At the PET-OMat-S (machine-learned potential) level, ordered Sn0.25Ge0.125Si0.625 (R3m) shows an isotropic shear modulus μ (Hill approximation) of 39.13 GPa, a Young's modulus E in the Hill approximation of 97.56 GPa, an elastic stiffness coefficient c11 of 117.7 GPa, an elastic stiffness coefficient c12 of 36.82 GPa, an elastic stiffness coefficient c13 of 33.98 GPa and an elastic stiffness coefficient c33 of 132.8 GPa. According to HSE06, the iron rhodium cobalt silicide FeRhCoSi (F-43m) (-1% [001] uniaxial strain) has a calculated VBM–CBM gap of 0.00 eV. At the PBEsol level, the La-Ag-In compound La2Ag3In (Cm) shows a calculated VBM–CBM gap of 0.00 eV. At the LDA (VWN) level, YNi2 (Fd-3m) shows a calculated VBM–CBM gap of 0.00 eV. At the TASK level, InGaBAlP4 (Pm) shows a calculated VBM–CBM gap of 1.15 eV. According to PBEsol, VAu5 (P2/m) (+1.5% biaxial strain in the (001) plane, other dimensions held) has a DOS near E_F (about ±0.4 eV) of 0.703 states/eV per atom, a Γ-point frequency of the computational cell's topmost phonon branch of 181.1 cm⁻¹, a largest local spin magnetic moment μ_spin of 2.389 μ_B, an elastic strain energy of 7.736 meV atom⁻¹ and a mean in-plane normal stress in the tension-positive convention of 4.732 GPa. At the r2SCAN level, Cu3BiS4 (I-42m) (on the lattice of Cu3SbS4) shows a mean NN distance of 2.289 angstrom and an average Bi-site bond length (4 nearest neighbors) of 2.596 angstrom. According to LAK, the Sr-Ag-Al compound SrAg2Al3 (P6/mmm) (with the lattice vectors of SrPd2Al3) has a calculated VBM–CBM gap of 0.00 eV. At the HSE06 level, CuAgZnSiSe4 (I-4) shows a calculated smallest valence-to-conduction band gap at the same k-point of 1.441 eV. According to LDA, the copper silver bismuth oxide CuAgBi2O4 (C2/m) has a formation energy of -0.82 eV/atom. At the MACE-MPA-0 (machine-learned potential) level, the Mn-Co-Al compound Mn2CoAl (F-43m) (+1% strain along [001], no Poisson relaxation) shows a softest optical mode frequency at q = 0 (negative if unstable) of 163.7 cm⁻¹. According to r2SCAN, the yttrium bismuth oxide Y2BiO2 (I4/mmm) (+4.5% [100] uniaxial strain) (remark: doubtful: the k-mesh, or the interpolation on it, may be too coarse) has a crystallographic density D_x of 6.802 g/cm³, a shortest Y–neighbor distance in the first coordination shell of 2.201 angstrom and an average transverse strain of -1.558 %. At the vdW-DF3-opt1 level, ordered In0.25Ga0.5Al0.25P (P-42m) shows a mean atomic volume of 21.6 Å3/atom. At the HSE06 level, Ta3Co2Rh3 (Cmmm) shows a calculated VBM–CBM gap of 0.00 eV. According to r2SCAN, the barium cadmium silver germanide BaCd2AgGe (I4mm) has a crystallographic density D_x of 7.096 g/cm³, a mean NN distance of 2.890 angstrom, a lattice constant a of 4.628 angstrom, a unit cell dimension c of 11.86 angstrom and an average Cd-site bond length (4 nearest neighbors) of 2.835 angstrom. According to PET-MAD-S 1.6 (machine-learned potential), the strontium silver fluoride SrAg6F8 (R-3) has a softest optical mode frequency at q = 0 (negative if unstable) of 46.01 cm⁻¹.